Simulation summary

## Al1 C1 Ti2 in P63/mmc, No. 194, MAX phase, shear system (0001)[2-1-10], all other stress components held at zero
r2SCAN meta-GGA results
strain normal to the plane (at 15.8% shear strain): 1.8 %
strain normal to the plane (at 17.5% shear strain): 2.1 %

## Au1 Sn1 in P63/mmc, No. 194, NiAs-type phase, under pure shear stress on (10-10) along [-12-10]
r2SCAN meta-GGA results
strain normal to the plane (at 21% shear strain): -0.4 %
strain normal to the plane (at 24.5% shear strain): -0.7 %
strain normal to the plane (at 28% shear strain): -1.1 %

## Co1 Si1 in P213, No. 198, B20 structure, shear on the (001) plane in the [110] direction, all other stress components relaxed to zero
r2SCAN meta-GGA results
strain normal to the plane (at 21% shear strain): 2.9 %
strain normal to the plane (at 24.5% shear strain): 4.0 %

## Ba1 F2 in Fm-3m, No. 225, fluorite structure, (001)[100] shear, other stress components relaxed
r2SCAN meta-GGA results
strain normal to the plane (at 1.4% shear strain): 0.0 %
strain normal to the plane (at 3.5% shear strain): 0.0 %
strain normal to the plane (at 7% shear strain): 0.1 %
strain normal to the plane (at 10.5% shear strain): 0.2 %
strain normal to the plane (at 14% shear strain): 0.4 %
strain normal to the plane (at 17.5% shear strain): 0.7 %

## Al1 Ni1 in Pm-3m, No. 221, under (001)[100] shear, all other stress components relaxed
r2SCAN meta-GGA results
remark: past the first instability in r2SCAN
strain normal to the plane (at 19.2% shear strain): 6.2 %
strain normal to the plane (at 21% shear strain): 9.9 %
strain normal to the plane (at 22.3% shear strain): 12.6 %
strain normal to the plane (at 24.5% shear strain): 17.0 %
strain normal to the plane (at 28% shear strain): 21.9 %

## Al1 Co1 in Pm-3m, No. 221, constant hydrostatic P = −2 GPa, (110)[001] shear, other σ_ij relaxed, stress and strain referenced to the state under P alone
r2SCAN meta-GGA results
remark: run without spin, though a magnetic state lies lower at the highest stress
strain normal to the plane (at 21% shear strain): 4.9 %
strain normal to the plane (at 24.5% shear strain): 6.2 %
strain normal to the plane (at 28% shear strain): 7.6 %
strain normal to the plane (at 31.5% shear strain): 9.0 %
strain normal to the plane (at 35% shear strain): 10.4 %

## Ge1 Te1 in R3m, No. 160, polar rhombohedral structure, shear on the (11-20) plane along [-1101], other stress components relaxed
r2SCAN meta-GGA results
remark: the structure may change to another form before the highest stress
strain normal to the plane (at 12.2% shear strain): 11.3 %
strain normal to the plane (at 14% shear strain): 13.6 %

## Ni2 Si1 in Pnma, No. 62, Co2Si-type, b < a < c, (101)[010] shear, all other stress components relaxed
r2SCAN meta-GGA results
strain normal to the plane (at 19.2% shear strain): 2.1 %
strain normal to the plane (at 21% shear strain): 2.0 %

## Hf1 O2 in Pca21, No. 29, polar o-phase (b < c < a setting), (001)[100] shear, remaining stresses relaxed
r2SCAN meta-GGA results
remark: past the peak, where the crystal may have given way
strain normal to the plane (at 7.9% shear strain): 0.4 %

## RuSi in Pm-3m, in shear on (112) along [11-1], other stresses relaxed
r2SCAN meta-GGA results
strain normal to the plane (at 1.4% shear strain): 0.4 %
strain normal to the plane (at 3.5% shear strain): 0.9 %
strain normal to the plane (at 7% shear strain): 2.0 %
strain normal to the plane (at 10.5% shear strain): 3.3 %

## Ag in Fm-3m, No. 225, under (001)[110] shear, all other stress components relaxed
r2SCAN meta-GGA results
remark: past the first instability in r2SCAN
strain normal to the plane (at 14% shear strain): 4.7 %
strain normal to the plane (at 17.5% shear strain): 6.3 %
strain normal to the plane (at 21% shear strain): 8.0 %
strain normal to the plane (at 24.5% shear strain): 9.5 %

## As1 Ga1 in F-43m, No. 216, ordered alloy with Bi on 1 of 8 As sites, cell formula Ga8As7Bi, SG F-43m, charge 0, shear plane (111), shear direction [11-2], other σ_ij = 0
r2SCAN meta-GGA results
strain normal to the plane (at 1.4% shear strain): 0.0 %
strain normal to the plane (at 3.5% shear strain): 0.0 %
strain normal to the plane (at 7% shear strain): 0.1 %
strain normal to the plane (at 10.5% shear strain): 0.2 %
strain normal to the plane (at 14% shear strain): 0.2 %
strain normal to the plane (at 17.5% shear strain): 0.3 %